DFT results

MoAg7 (space group I4/mmm) | LDA (remark: not the ground state) | magnetic moment: 0.0 μB/atom
V4Co5Sb5 (space group I-4) | PBEsol (remark: doubtful) | hole mass (harmonic mean over directions): 1.709 m_e
Ta6W5Al (space group Immm) | HISS | calculated band gap: 0.0 eV
Hg2MgSSe2 (space group P-3m1) | LDA | density of states within about 0.2 eV of the Fermi level: 0.388 states/eV per atom